DFT results

crystal, system, method, remark, molecular adsorption energy (negative if bound) [eV]
a-SiO2 slab with 4.1 surface OH per nm², "(1,3-cyclohexadiene)(p-cymene)ruthenium adsorbed on a full inhibitor layer of (dimethylamino)trimethylsilane (bound by SiMe3(NMe2) + H* → SiC3H9* + C2H7N; 2.8 per nm²), less one molecule per cell,, slab cell with a surface area of 1.45 nm²", rev-vdW-DF2//r2SCAN+rVV10, not checked against measurements; one patch of a glass that a learned potential made; the slab has a lower form, -0.79